HSE predicts that SnReS4 (space group C2/m) (under 4 GPa) has a net spin moment of 0.3 μ_B/atom.

GGA-PBEsol gives Sr3RuO6 (space group R-3) a net spin moment of 0.2 μ_B/atom.

HSE predicts that FeCo3Pd (space group P1) (P1 ordered phase) has a net spin moment of 1.8 μ_B/atom.

GGA-PBEsol predicts that Sr2Fe3O5 (space group Cmmm) (in the unit cell of Sr2Cu3O5) has a net spin moment of 0.9 μ_B/atom.